r²SCAN+U gives triclinic Li$_2$Fe$_2$Si$_3$O$_{10}$ in P1 a bulk modulus of 65 GPa.
optB86b-vdW predicts that monoclinic Ge$_3$Se$_4$ in P2$_1$/c has a volume of 25.2 Å³/atom.
r²SCAN+rVV10 gives tetragonal YZnAsO in P4/nmm a bulk modulus of 86 GPa.
DFT (r2SCAN) predicts that orthorhombic LaCrSe$_3$ in Pnma has a magnetic moment of 0.00 μB/atom.
a learned potential, Reuss's bound at 300 K, on a structure that the potential relaxed and DFT didn't gives Hg2CdS3 in Cc a Reuss bulk modulus at 300 K by a learned potential of 67.1 GPa.
DFT (r2SCAN) predicts that tetragonal KMn$_2$N$_2$ in I4/mmm (remark: the magnetic order is undecided) has a magnetic moment of 0.00 μB/atom.
DFT (r2SCAN) predicts that monoclinic MnFeB$_2$ in P2$_1$/m has a volume of 8.2 Å³/atom.
DFT (r2SCAN) gives the (11-23) surface of Th2Mn2Co15 in R-3m a surface energy of 2.05 J/m2.
r²SCAN+rVV10 predicts that rhombohedral Bi$_2$GeTe$_4$ in R$\bar{3}$m has a bulk modulus of 32 GPa.
r²SCAN+rVV10 predicts that trigonal Hg$_4$CdTe$_5$ in P3m1 has a volume of 34.8 Å³/atom.
DFT (r2SCAN) gives rhombohedral AlAsO$_3$(0001) in R$\bar{3}$ a surface energy of 0.03 J/m2.
DFT (r2SCAN) predicts that monoclinic Zr$_2$Nb$_2$C$_3$ in C2/m has a formation energy of -0.84 eV/atom.
r²SCAN+U predicts that monoclinic KYMnWO$_6$ in P2$_1$ has a bulk modulus of 117 GPa.
DFT (r2SCAN) predicts that BiAlB2O6 in C2 has a density of 4.35 g/cm³, an energy above competing phases of 26 meV/atom and a cohesive energy of 5.99 eV/atom.
DFT (r2SCAN) gives orthorhombic TaRhGe(112) in Pnma a work function of 4.67 eV.
When Rh2MnSn (Fm-3m) is measured, the saturation moment per atom is 0.775 μB (Heusler, 5 K). DFT (r2SCAN) gives L21 Rh$_2$MnSn a magnetisation of 0.96 T, a size of the spin polarisation at Fermi level of 64 % and a lead of parallel spins over the best other order of 60 meV per magnetic atom.